First-principles data

According to transition-state theory on RPBE with r²SCAN+rVV10's prefactor, a single Ta adatom on Cu(100) (remark: the same calculation in r2SCAN+rVV10 missed its lab check on barriers; functionals disagree on its spin; the prefactor is assumed, and may be tenfold off) has a site-exchange rate per path with a top-layer atom, 25 °C of 130000 s⁻¹, a site-exchange rate per path with a top-layer atom, 100 °C of 3.7e+06 s⁻¹, a site-exchange rate per path with a top-layer atom, 250 °C of 1.7e+08 s⁻¹ and a site-exchange rate per path with a top-layer atom, 400 °C of 1.4e+09 s⁻¹.
At the transition-state theory on PBEsol with r²SCAN+rVV10's prefactor level, a single Co adatom on one layer of pseudomorphic Mo on Ta(110) (remark: not checked against measurements; the added element's arrangement is assumed; the prefactor is assumed, and may be tenfold off) shows a site-exchange rate per path with a top-layer atom, 25 °C of 14 s⁻¹, a site-exchange rate per path with a top-layer atom, 100 °C of 2300 s⁻¹, a site-exchange rate per path with a top-layer atom, 250 °C of 790000 s⁻¹ and a site-exchange rate per path with a top-layer atom, 400 °C of 2e+07 s⁻¹.